First-principles data

rutile TiO2 (space group P42/mnm), vacancy of Ti next to interstitial H, charge -3, Cs symmetry, atom: the defect's H, with 1 O as neighbours by r2SCAN (remark: the perfect host has unstable modes in r2SCAN) -> d(H···O) to the closest acceptor that O–H points towards 2.21 Å, donor–acceptor distance d(O···O) for the closest acceptor faced by O–H 3.07 Å, O-H···O angle to the nearest acceptor that the O-H bond points toward 146 deg